Computed values

When a neutral As atom on Si's site in Si(001)-2x1:H (cell cross-section 2.36 nm² parallel to the surface) is calculated with HSE06-D3(BJ)//r2SCAN+rVV10 (remark: r2SCAN+rVV10 missed its lab check; its electronic state is in doubt), the energy of the atom in the outermost layer relative to the ninth layer is 0.34 eV, the segregation energy from the ninth to the second atomic layer, negative if favourable is 0.00 eV, the ΔE(9→3) between dimer rows, negative when favorable is 0.14 eV, the segregation energy from the ninth to the third atomic layer (under a dimer row), negative if favourable is -0.07 eV, the energy change on moving the atom from the ninth to the fourth layer, between dimer rows is 0.09 eV and the ΔE_seg (L9 → L4, sub-dimer-row site), <0 favourable is 0.00 eV.
When a neutral Si atom on Ge's site in bare germanium (001) wafer surface, 2×1 reconstructed (cell cross-section 1.28 nm² parallel to the surface) is calculated with rev-vdW-DF2//r2SCAN+rVV10 (remark: r2SCAN+rVV10 missed its lab check), the energy of the atom in the outermost layer relative to the ninth layer is 0.25 eV, the segregation energy from the ninth to the second atomic layer, negative if favourable is 0.07 eV, the ΔE(9→3) between dimer rows, negative when favorable is 0.04 eV, the segregation energy from the ninth to the third atomic layer (under a dimer row), negative if favourable is -0.01 eV, the energy change on moving the atom from the ninth to the fourth layer, between dimer rows is 0.04 eV and the ΔE_seg (L9 → L4, sub-dimer-row site), <0 favourable is -0.03 eV.
When a neutral Pb atom on Si's site in H-saturated Si(001)-(2×1) with in-plane strain ε_xx = ε_yy = −3.0% (calculated in a cell of 2.22 square nanometers) is calculated with HSE06-D3(BJ)//r2SCAN+rVV10 (remark: r2SCAN+rVV10 missed its lab check), the segregation energy from the ninth atomic layer to the top atomic layer (negative if favourable) is -0.18 eV, the segregation energy from the ninth atomic layer to the second atomic layer (negative if favourable) is -0.20 eV, the segregation energy from the ninth atomic layer to the third atomic layer (between the dimer rows) (negative if favourable) is -0.24 eV, the segregation energy from the ninth atomic layer to the third atomic layer (under a dimer row) (negative if favourable) is 0.05 eV, the segregation energy from the ninth atomic layer to the fourth atomic layer (between the dimer rows) (negative if favourable) is -0.24 eV and the segregation energy from the ninth atomic layer to the fourth atomic layer (under a dimer row) (negative if favourable) is 0.20 eV.
When a neutral Sb atom on Si's site in bare silicon (001) wafer surface, 2×1 reconstructed (cell cross-section 2.36 nm² parallel to the surface) is calculated with RPBE//r2SCAN+rVV10 (remark: r2SCAN+rVV10 missed its lab check), the energy of the atom in the outermost layer relative to the ninth layer is -1.61 eV, the segregation energy from the ninth to the second atomic layer, negative if favourable is -0.46 eV, the ΔE(9→3) between dimer rows, negative when favorable is -0.35 eV, the segregation energy from the ninth to the third atomic layer (under a dimer row), negative if favourable is -0.15 eV, the energy change on moving the atom from the ninth to the fourth layer, between dimer rows is -0.31 eV and the ΔE_seg (L9 → L4, sub-dimer-row site), <0 favourable is -0.20 eV.
When a neutral C atom on Si's site in clean Si(001)-2×1, strained by +1.5% in its plane (calculated in a cell of 2.44 square nanometers) is calculated with rev-vdW-DF2//r2SCAN+rVV10 (remark: r2SCAN+rVV10 missed its lab check), the segregation energy from the ninth atomic layer to the top atomic layer (negative if favourable) is -0.84 eV, the segregation energy from the ninth atomic layer to the second atomic layer (negative if favourable) is -0.19 eV, the segregation energy from the ninth atomic layer to the third atomic layer (between the dimer rows) (negative if favourable) is 0.42 eV, the segregation energy from the ninth atomic layer to the third atomic layer (under a dimer row) (negative if favourable) is -0.66 eV, the segregation energy from the ninth atomic layer to the fourth atomic layer (between the dimer rows) (negative if favourable) is 0.28 eV and the segregation energy from the ninth atomic layer to the fourth atomic layer (under a dimer row) (negative if favourable) is -0.64 eV.
We ran r2SCAN+rVV10 on a neutral Sn atom on Ge's site in Cl-covered Ge(001)-2×1 (1.28 nm² cell) (remark: this method missed its lab check) and found that its energy of the atom in the outermost layer relative to the ninth layer is -0.27 eV, its segregation energy from the ninth to the second atomic layer, negative if favourable is -0.04 eV, its ΔE(9→3) between dimer rows, negative when favorable is -0.18 eV, its segregation energy from the ninth to the third atomic layer (under a dimer row), negative if favourable is 0.05 eV, its energy change on moving the atom from the ninth to the fourth layer, between dimer rows is -0.12 eV and its ΔE_seg (L9 → L4, sub-dimer-row site), <0 favourable is 0.09 eV.
We ran RPBE//r2SCAN+rVV10 on a neutral Sn atom on Si's site in clean Si(001)-2x1 with its in-plane lattice constant changed by −1.5% (cell cross-section 2.29 nm² parallel to the surface) (remark: r2SCAN+rVV10 missed its lab check) and found that its energy of the atom in the outermost layer relative to the ninth layer is -1.19 eV, its segregation energy from the ninth to the second atomic layer, negative if favourable is -0.36 eV, its ΔE(9→3) between dimer rows, negative when favorable is -0.33 eV, its segregation energy from the ninth to the third atomic layer (under a dimer row), negative if favourable is -0.19 eV, its energy change on moving the atom from the ninth to the fourth layer, between dimer rows is -0.25 eV and its ΔE_seg (L9 → L4, sub-dimer-row site), <0 favourable is 0.07 eV.
We ran HSE06-D3(BJ)//r2SCAN+rVV10 on a neutral P atom on C's site in H-covered diamond(001)-2×1 (cell cross-section 1.01 nm² parallel to the surface) (remark: r2SCAN+rVV10 missed its lab check; a carrier lies partly on the slab's underside; includes a rearrangement of the surface; its electronic state is in doubt) and found that its energy of the atom in the outermost layer relative to the ninth layer is -3.20 eV and its segregation energy from the ninth atomic layer to the top atomic layer, with that site's H gone to the gas as ½ H2 (negative if favourable) is -4.87 eV.